Simulation summary

1. low-cristobalite SiO$_{2}$(101) (single-silanol coverage: 4.9 nm⁻²), band of the bend of OH bonded to Si (mixed with the Si-O stretch of OH bonded to Si; motion of the slab's own bonds; the lower in wavenumber of 2 such; one mode per cell) at the reacting site after the step O-HfBr3* + H2O → O-HfBr2(OH)* + HBr (earlier: HfBr4 binds at O-H and loses Br as HBr), supercell cross-section 1.6 nm²: r2SCAN+rVV10 (remark: such values missed their lab check in r2SCAN+rVV10; the product may have lower forms) ω$_{harm}$ 888 1/cm
2. β-ZrF$_{4}$ ($\bar{1}$11) facet, ligand transfer F* + BBr3 → Br* + BFBr2, which hands Br to a top Zr atom (originally bonded to 6 F), 1.80 nm^2 surface supercell: rev-vdW-DF2//r2SCAN+rVV10 (remark: not checked against measurements) E$_{ads}$ before reaction (negative = bound) -0.40 eV, ΔE$_{rxn}$ (separated reactants → separated products) -0.34 eV, energy change from the separated reactants to the products as adsorbed, desorption not included -0.71 eV, desorption energy (E$_{des}$) of the gas-phase product 0.37 eV
3. cadmium-doped wurtzite ZnO (8.33% of cation sites), film orientation (0001), biaxial strain 0%, one Zn$_{44}$Cd$_{4}$O$_{48}$ SQS, switching path: uniform, via layered hexagonal: PBEsol (remark: the same calculation in r2SCAN+rVV10 missed its lab check; real films switch at far lower fields) forward-switching intrinsic E$_{c}$, from the steepest gradient of the energy–polarization path 28.0 MV/cm, E$_{c}$ (intrinsic, max. path slope, backward) 27.9 MV/cm
4. Mo(PF$_{3}$)$_{6}$* → Mo(PF$_{3}$)$_{5}$* + PF$_{3}$* on CO-precovered Mo(110) (8.0 CO/nm²), cell cross-section 1.75 nm^2: optB88-vdW//rev-vdW-DF2 (remark: the same calculation in rev-vdW-DF2 missed its lab check on clean surfaces' barriers; the clean surface's value is doubtful) E$_{TS}$(covered) − E$_{TS}$(clean), both relative to the gas phase 0.12 eV
5. vapor-phase abstraction reaction between CuCl and GeH$_{3}$ that yields a free Cu atom and GeH$_{3}$Cl: transition-state theory with Eckart tunneling on ωB97M-V//ωB97X-D3(BJ) (remark: not checked against measurements; overstated, as the saddle lies below the reactants) log10 of the high-pressure-limit rate constant (cm³ molecule⁻¹ s⁻¹) at 100 °C -9.7, log10 of the high-pressure-limit rate constant (cm³ molecule⁻¹ s⁻¹) at 200 °C -10.2, log10 of the high-pressure-limit rate constant (cm³ molecule⁻¹ s⁻¹) at 300 °C -10.6, log10 of the high-pressure-limit rate constant (cm³ molecule⁻¹ s⁻¹) at 400 °C -10.8
6. Zr-segregated Ru(0001)/3C-SiC(111) coincidence interface, Si-terminated, ground-state solute site, one solute per 0.76 nm² of interface, lattice-matched at 4:3 surface cells with a 30° twist, SiC strained by 1.4% and 1.4%: r2SCAN (remark: an idealized interface, with no sites tried inside the SiC) closest Zr-C separation at the solute atom 2.47 angstrom, closest Zr-Ru separation at the solute atom 2.72 angstrom, closest Zr-Si separation at the solute atom 2.78 angstrom, net atomic charge of the Zr solute (Bader) 1.64 e, Hirshfeld magnetic moment of the Zr solute 0.00 μB, Voronoi volume of the Zr solute 15.1 Å^3
7. fluorinated bixbyite In2O3(111), with 3.4 F per nm², reaction In* + 3 F* + PEt3(g) → In vacancy + InF3(PEt3)(g) at a top In atom (originally bonded to 3 O and 3 F), 1.78 nm² cell: ωB97M-V//r2SCAN+rVV10 (remark: not checked against measurements) energy of the overall reaction per atom removed 4.85 eV
8. the reaction CH3N(CH3)CH2CH2N* → CH3N(CH2)CH2CH2N* + H* on Co/Si-terminated CoSi2(110): RPBE//rev-vdW-DF2 (remark: not checked against measurements) reaction energy for separately adsorbed reactants and products 0.35 eV
9. 4H-silicon carbide (space group P6$_{3}$mc, No. 186), defect pair of a H interstitial defect and a Ga atom occupying a Si lattice site (H$_\text{i}$–Ga$_\text{Si}$), 4H polytype, charge -1, spin 1/2, on the quasi-cubic site of Si, about Cs symmetry, nucleus: H with 3 Si at 1.95 to 2.00 Å and 3 C at 2.07 to 2.11 Å, part of the defect and with the most spin: r2SCAN on HSE06 geometries (remark: this charge is never the stable one) A$_{iso}$(¹H) 1053 MHz, T(¹H) (A∥ = A$_{iso}$ + 2T) 0.81 MHz, site spin magnetisation (Voronoi-cell integration) 0.470 electrons
10. MgZn$_{7}$Se$_{8}$ (space group F$\bar{4}$3m, No. 216), Bi atom occupying a Zn lattice site (Bi$_\text{Zn}$), ordered-alloy cell, site 4b, Se coordination number 4, mean interatomic distance to these Se atoms 2.47 Å: DD-RSH-CAM (remark: spin-orbit coupling matters here, and is left out; a lower state may be missing) (+/0) CTL above the VBM 2.45 eV, (+/0) CTL below the CBM 0.75 eV, (0/-) CTL above the VBM 3.05 eV, (0/-) CTL below the CBM 0.16 eV
11. InAl3As4 (space group P-43m), Au on Al's site, an ordered alloy: DD-RSH-CAM lowest stable charge state -2 e
12. interfacial Hf in the Mo(110)/N-TiN(111) coincidence interface (N-terminated TiN), area per solute 0.98 nm², supercell with 14:13 surface cells, rotation angle 0.8°, in-plane strains in TiN of 0.2% and -2.7%: r2SCAN (remark: not checked against measurements; an idealized interface, with no sites tried inside the TiN; the fracture surfaces are metastable) fracture-surface segregation energy of a solute from a substitutional site in bulk Mo to the TiN fracture surface, negative if bound -3.82 eV